Compound	Symmetry	System	Functional	Result
Ag9Cu	P2/m, #10	-	r²SCAN+SOC	N(E) within ~0.4 eV of EF 0.245 states/eV per atom
Al4PAs3	P3m1	(11-20) surface, 4.0 Å film	LDA	ionization energy 5.82 eV